[DFT (r2SCAN)] intermetallic LaCu5 (F-43m, cubic): volume-normalised absorption cross-section of a small spherical particle in water over 400–700 nm = 17 μm²/μm³, volume-normalised absorption cross-section of a small spherical particle in water over 700–1350 nm = 7.3 μm²/μm³